Calculated properties

Task: estimate the r2SCAN+rVV10 result for a cubic zinc sulfide (111)A/neodymium oxide (0001) stack.
Answer: work of separation 1.27 J/m², shortest distance across 2.03 Å and interface dipole 0.559 eV